First-principles data

[r2SCAN] cubic Ru [Fm-3m], under [110] uniaxial tensile stress (remark: past the first instability in r2SCAN): separation of the neighboring ruthenium atoms pulled apart most under tensile loading to 5% strain = 2.810 Å, separation of the neighboring ruthenium atoms pulled apart most under tensile loading to 7.5% strain = 2.877 Å, separation of the neighboring ruthenium atoms pulled apart most under tensile loading to 10% strain = 2.944 Å, separation of the neighboring ruthenium atoms pulled apart most under tensile loading to 12.5% strain = 3.011 Å, separation of the neighboring ruthenium atoms pulled apart most under tensile loading to 15% strain = 3.078 Å, separation of the neighboring ruthenium atoms pulled apart most under tensile loading to 17.5% strain = 3.145 Å